Compound; Case; Functional; Remark; Result
oxygen interstitial (O_i) in a-In-Ga-Zn-O with In:Ga:Zn = 1:3:6; where the defect of charge 0 is a peroxide species, first O coordinated to Ga at 1.88 Å and Zn at 2.04 Å, second to Ga at 1.99 Å and Zn at 2.00 Å, EF at the bottom of the conduction band, with respect to 1/2 O2; HSE06 (relaxed in HSE06); "a learned potential made the glass; not checked against measurements, and a related check on crystals missed; one site in one model"; "defect formation energy, q = 0 1.21 eV; defect formation energy, q = -2 -1.03 eV"
O-site N dopant in amorphous InGaZnO (In/Ga/Zn = 2/1/3); O site originally coordinated by Ga (1.78 Å) and two Zn (1.88, 1.97 Å), EF at the CBM, referenced to ½N2 and ½O2; HISS; "a learned potential made the glass; not checked against measurements, and a related check on crystals missed; a single hole may be bound too weakly; one site in one model"; defect formation energy, q = 0 4.46 eV